First-principles data

Fe2TcIn (I4/mmm) was studied in DFT-r2SCAN, where its E$_{form}$ equals 0.0 eV/atom.

Within HSEsol, Ba2(SO4)2·H2O (P31) is found to have an E$_{form}$ of -2.2 eV/atom.

Within DFT-r2SCAN, NiAsP (Cc) is found to have an E$_{form}$ of -0.3 eV/atom.

Within r2SCAN+rVV10, Mg$_8$TcCd$_8$Sn$_{15}$As$_{32}$ (P$\bar{4}$) is found to have an E$_{form}$ of -0.3 eV/atom.

Cd3BeS8 (R3) was studied in DFT-r2SCAN, where its E$_{form}$ equals -0.5 eV/atom.

MoCrAl$_3$Si (C2) was studied in DFT-r2SCAN, where its E$_{form}$ equals -0.2 eV/atom.

Zn$_4$AsS$_2$Cl (I$\bar{4}$) was studied in DFT-HSE06, where its E$_{form}$ equals -0.8 eV/atom.

Cs$_3$W$_2$Si$_2$N$_8$ (P$\bar{4}$m2) was studied in DFT-r2SCAN, where its E$_{form}$ equals -0.8 eV/atom.